DFT results

gaseous Bi(SiH3), name: (silyl)bismuth
functional: ωB97M-V//ωB97X-D3(BJ)
Bi 6p character of the vertically ionized orbital: 94 %
hole-orbital RMS radius (vertical ionisation): 1.8 Å